{"formula": "bare amorphous HfO2", "case": "MoF6 adsorbed, 1.19 nm² cell", "xc": "transition-state theory on rev-vdW-DF2//r²SCAN+rVV10", "remark": "this method missed its lab check on desorption; a lower, reacted state exists; includes a rearrangement of the surface; one patch of a glass that a learned potential made", "Arrhenius activation energy of molecular desorption (250 °C) [eV]": 2.32, "log10 of the rate constant of molecular desorption in s⁻¹ (150 °C)": -10.0, "log10 of the rate constant of molecular desorption in s⁻¹ (250 °C)": -4.7, "log10 of the rate constant of molecular desorption in s⁻¹ (350 °C)": -1.1, "log10 of the rate constant of molecular desorption in s⁻¹ (450 °C)": 1.4}
{"formula": "clean (0001) surface of ruthenium", "case": "reaction C12H28NSi* → CH2* + C11H26NSi* at a full inhibitor layer of (dimethylamino)dimethyl(octyl)silane (bound by SiMe2(nOct)(NMe2) → SiC12H28N* + ½ H2; 1.9 per nm²), slab cell with a surface area of 1.57 nm²", "xc": "transition-state theory on optB88-vdW//r²SCAN+rVV10", "remark": "r2SCAN+rVV10 missed its lab check on layers' densities and losses; faster ways of decomposing weren't searched; some of the layer's molecules broke further as it was packed; the product can fall back, so it assumes a further step that takes 1 s; the products may lie far above their lowest places; the reference surface relaxed to a lower form; with estimated vibrations", "log10 of the net rate per site in s⁻¹, ignoring competing reactions (150 °C)": -0.7, "log10 of the net rate per site in s⁻¹, ignoring competing reactions (250 °C)": -0.7, "log10 of the net rate per site in s⁻¹, ignoring competing reactions (350 °C)": -0.6, "log10 of the net rate per site in s⁻¹, ignoring competing reactions (450 °C)": -0.6}
{"formula": "clean (100)-oriented TiN surface", "case": "reaction [C3H4F3S]* + Ru(tmm)(CO)3 → [C3H4F3S]Ru(tmm)(CO)2* + CO (Ru(tmm)(CO)3 = tricarbonyl(trimethylenemethane)ruthenium) at a full inhibitor layer of CF3C2H4SH (bound by CF3C2H4SH → C3H4SF3* + ½ H2; 5.6 per nm²), less one molecule per cell,, slab cell with a surface area of 1.78 nm²", "xc": "r²SCAN+rVV10", "remark": "not checked against measurements; from a constrained structure, not a true saddle; its electronic state is in doubt", "activation barrier (from the adsorbed state) [eV]": 4.62}
{"formula": "clean (110) surface of tungsten", "case": "HfCl4 adsorbed on a full inhibitor layer of (tert-butyl)(dimethylamino)dimethylsilane (bound by SiMe2(tBu)(NMe2) → SiC8H20N* + ½ H2; 2.0 per nm²), less one molecule per cell,, surface cell area 1.48 nm², p = 10 Pa", "xc": "transition-state theory on r²SCAN+rVV10", "remark": "not checked against measurements; with estimated vibrations", "log10 of the equilibrium fractional coverage by the intact molecule, ignoring reactions (250 °C)": 0.0}
{"formula": "amorphous SiO2 with 4.1 F per nm²", "case": "reaction MoOCl4 → MoOCl4* (with its Mo=O added across a bond of the surface's Si, which opens), 1.45 nm² cell, gas at 10 Pa", "xc": "transition-state theory on r²SCAN+rVV10", "remark": "this method missed its lab check on sticking probabilities; a higher saddle may lie on the way; one patch of a glass that a learned potential made; the product can fall back, so it assumes a further step that takes 1 s; the slab has a lower form; with estimated vibrations", "log10 of the net rate per site in s⁻¹, ignoring competing reactions (150 °C)": -14.0, "log10 of the net rate per site in s⁻¹, ignoring competing reactions (250 °C)": -14.0, "log10 of the net rate per site in s⁻¹, ignoring competing reactions (350 °C)": -14.0, "log10 of the net rate per site in s⁻¹, ignoring competing reactions (450 °C)": -14.0}
{"formula": "clean (111) surface of copper", "case": "reaction [C4H9S]* + Co(CO)3(NO) → [C4H9S]Co(CO)2(NO)* + CO at a full inhibitor layer of butanethiol (bound by BuSH → C4H9S* + ½ H2; 6.1 per nm²), less one molecule per cell,, slab cell with a surface area of 1.48 nm²", "xc": "rev-vdW-DF2//r²SCAN+rVV10", "remark": "not checked against measurements; the top may be a constrained point on the way into the layer", "transition-state energy (relative to the separated reactants) [eV]": 1.06, "activation barrier (from the adsorbed state) [eV]": 1.47}
{"formula": "amorphous Al2O3 bearing 7.2 fluorine atoms per square nanometer", "case": "reaction MoCl5 → MoCl4* + Cl*, slab cell with a surface area of 1.11 nm²", "xc": "optB88-vdW//r²SCAN+rVV10", "remark": "r2SCAN+rVV10 missed its lab check on barriers; includes a rearrangement of the surface; one patch of a glass that a learned potential made; the adsorbed molecule has a nearly broken bond; the saddle may be that of another motion; the slab has a lower form", "activation barrier (from the adsorbed state) [eV]": 1.41}
{"formula": "clean (110) surface of molybdenum", "case": "reaction Mo(CO)6 → Mo(CO)5* + CO* at a full inhibitor layer of N,N-dimethylaniline (bound by PhNMe2 → C8H10N* + ½ H2; 2.0 per nm²), less one molecule per cell,, slab cell with a surface area of 1.54 nm²", "xc": "r²SCAN+rVV10", "remark": "an unconfirmed saddle", "Bader charge of the reacting C atom at the transition state [e]": 0.09}
{"formula": "bare C54-TiSi2(001)", "case": "reaction Hf(MeCp)2Me2 → C14H19Hf* + H* (by C-H scission; Hf(MeCp)2Me2 = dimethylbis(methylcyclopentadienyl)hafnium), 1.57 nm² cell", "xc": "rev-vdW-DF2//r²SCAN+rVV10", "remark": "not checked against measurements; other bonds change too; the slab has a lower form", "reaction energy (from the separated reactants to the adsorbed products) [eV]": -0.83}